{"formula": "rearranged form of bare monoclinic HfO2(001), then modified (added HCl: 11.4 per nm²)", "case": "recoil ejection of H2O from the surface, 1.796 eV center-of-mass recoil of H₂O along the outward normal, with its O atom 2.31 Å below the highest atom and 1 O-Hf bond to the substrate, cell area 1.06 nm², T = 0 K, one trajectory", "xc": "r²SCAN molecular dynamics", "remark": "may be off, as the trajectory didn't conserve energy well", "H₂O displacement along the outward normal at t = 161.8 fs [angstrom]": 3.51}